DFT results

According to PBEsol, Al2GaAsSb2 [I-4m2] has a heat of formation of -0.2 eV per atom.